Hf₂VSe₄Te₂ [P3m1], on the lattice of Hf2SnSe4Te2 by PBEsol+DMFT => largest persistent d-electron local moment in the paramagnet 1.556 μB, largest instantaneous d-shell magnetic moment 2.257 μB, mass enhancement m*/m 2.652
delafossite CuInO₂ [R3̄m], -1.5% uniaxial strain along [11-20] by r2SCAN => computed smallest direct gap 1.183 eV
ScZrCu4Ga2 [P-6m2] by PBEsol => heat of formation -0.39 eV/atom
PtPdSe₄ [C2/m], -1.5% biaxial strain in the (100) plane by r2SCAN+D3(BJ) => minimum optical phonon frequency ω_min at the Γ point (imaginary modes negative) 89.16 cm^-1
B₂Al₄P₅As [P3m1], +1.5% biaxial strain in the (0001) plane by r2SCAN => strain energy per atom 4.939 meV per atom, average of the two in-plane principal stresses (tension taken as positive) 2.862 GPa
HgZn₄SSe₄ [R3m], +1% biaxial strain in the (10-10) plane by HSE06 => unit-cell parameter c 50.49 Å, mass density 5.620 g/cm³, average distance from each atom to its closest neighbor 2.462 Å, minimum distance from Se to its nearest neighbors 2.472 Å, maximum first-shell Se–neighbour separation r_max 2.642 Å, perpendicular strain ε_⊥ along the (101̄0) normal -0.858 %
AlIn3Si2S2 [C2] by mBEEF => heat of formation -0.27 eV/atom
Mg₃Pt₄Zn [I4/mmm] by r2SCAN => cell parameter a 4.139 Å, unit-cell parameter c 14.09 Å, mass density 12.64 g/cm³, average distance from each atom to its closest neighbor 2.705 Å
PtNi₄ [I4/m] by SevenNet-0 (machine-learned potential) => V/N 11.8 Å³/atom
CoNbO₃ [R3̄] by r2SCAN+rVV10 (remark: not the ground state) => V/N 10.9 Å³/atom
La₂TiNbGe₂ [P4̄m2] by HSE06 (remark: without LO-TO splitting) => highest phonon wavenumber at q = 0 (without LO–TO splitting) 268 cm^-1
SrCa₅Te₆ [C2/m] by PET-OMat-S (machine-learned potential) (remark: without LO-TO splitting) => highest phonon wavenumber at q = 0 (without LO–TO splitting) 206 cm^-1
SrSnN₂ [I4̄2d] by PBEsol+D3(BJ)-ATM (remark: doubtful: the cell is unstable against strain in DFT) => elastic stiffness constant C11 244.0 GPa, elastic stiffness constant C12 72.35 GPa, elastic stiffness constant C13 68.31 GPa, elastic stiffness constant C33 83.46 GPa, elastic stiffness constant C44 47.31 GPa
Sr₄BaO₅ [I4/mmm] by MACE-MPA-0 (machine-learned potential) => VRH shear modulus G 49.68 GPa, polycrystalline Young's modulus (Hill) 123.3 GPa, elastic stiffness constant C11 145.2 GPa, elastic stiffness constant C12 48.40 GPa, elastic stiffness constant C13 44.18 GPa, elastic stiffness constant C33 150.0 GPa
CuNiGe₃O₈ [Cm], -1.5% biaxial strain in the (100) plane by r2SCAN => minimum optical phonon frequency ω_min at the Γ point (imaginary modes negative) 159.8 cm^-1
Ga4AlP3As2 [Imm2] by r2SCAN0+SOC => computed E_gap 2.79 eV
InSiP [R3m] by r2SCAN => minimum optical phonon frequency ω_min at the Γ point (imaginary modes negative) 50.71 cm^-1, directionally averaged lattice thermal conductivity κ_L at 300 K 38.30 W/m·K, in-plane (⊥ c) lattice thermal conductivity at 300 K 42.20 W/m·K, c-axis lattice thermal conductivity at 300 K 30.50 W/m·K, Tr(κ_L)/3 at 300 K with zero isotopic mass variance 38.85 W/m·K
TaNb₂Te₆H₃ [Cm] by r2SCAN+D3(BJ) => average nearest-neighbor distance at the 6-coordinate Te site 2.830 Å
Mg₄SnSb [P4/mmm] by HSE06 => heat of formation -0.24 eV/atom
In₂SbSe [P4/mmm] by r2SCAN (remark: without LO-TO splitting) => highest phonon wavenumber at q = 0 (without LO–TO splitting) 164 cm^-1
In₂GaN₃ [P3̄m1], at 15 GPa by LDA => computed smallest direct gap 1.173 eV
MgZn₄SSe₄ [R3m] by PBEsol => conduction-band effective mass 0.12 m_0
LaRuRhP₂ [I4̄m2] by SevenNet-l3i5 (machine-learned potential) => elastic stiffness constant C44 12.60 GPa, Poisson's ratio ν_H in the Hill approximation 0.370, v_L (polycrystal) 4.240 km/s, isotropic aggregate V_S 1.925 km/s, Debye characteristic temperature from elastic data 246.8 K
Sr2CuZn [R3m] by PBEsol => minimum optical phonon frequency ω_min at the Γ point (imaginary modes negative) 69.10 cm^-1, basal-plane ρ_e-ph at 300 K 15.22 μΩ-cm, c-axis electron-phonon resistivity at 300 K 14.82 μΩ-cm, electron-phonon coupling strength λ 0.227, electronic mean free path ℓ at 300 K 12.03 nm
NbV₂Al₃ [C2/m] by r2SCAN+SOC => heat of formation -0.30 eV/atom
Cs₂AgCl₇ [I4/mmm], +2.4% uniaxial strain along [001] by r2SCAN => V/N 31.9 Å³/atom
ScPdZnSn [F-43m] by PET-MAD-S 1.6 (machine-learned potential) => heat of formation -0.57 eV/atom
Li₂MgSnSe₄ [I4̄] by r2SCAN (remark: without LO-TO splitting) => highest phonon wavenumber at q = 0 (without LO–TO splitting) 340 cm^-1
TaIn₂ [P4/mmm] by HSE03 => electronic density of states near the Fermi level (within about 0.4 eV) 0.354 states/eV per atom
BaNi₂Si₂O₇ [I4/mmm] by HSE06 (remark: not the ground state) => computed E_gap 3.65 eV
TiNiAgAl [F4̄3m], at 8 GPa by r2SCAN => electronic density of states near the Fermi level (within about 0.2 eV) 0.496 states/eV per atom, avg. Fermi velocity v_F 3.497 10⁵ m/s
SrBaSSe [R3m] by HSE06 => computed smallest direct gap 3.424 eV